Computed values

triclinic GeSb2Se5 (P-1) | r2SCAN+rVV10 | average volume per atom 30.0 Å3/atom